Simulation summary

According to PET-OMat-S (machine-learned potential), Rh$_{7}$Tl (Fm$\bar{3}$m) (remark: without LO-TO splitting) has a highest phonon wavenumber at q = 0 (without LO–TO splitting) of 233 cm-1.